Compound & Case & Theory & Remark & E(+1/-1) − E$_{V}$, with E$_{V}$ of amorphous In$_{3}$GaZn$_{2}$O$_{8}$ [eV] \\
\hline
interstitial H atom in the vicinity of the a-HfO$_{2}$/a-In$_{3}$GaZn$_{2}$O$_{8}$ interface & d = 0.1 Å from interface 2 into a-HfO$_{2}$, bonding: 1 O (q = +1), 1 Hf + 1 In (q = -1) & r2SCAN & one site in one model; one charge is only metastable; its depth differs with its charge; the same calculation in HSE06 missed its lab check & 2.42 \\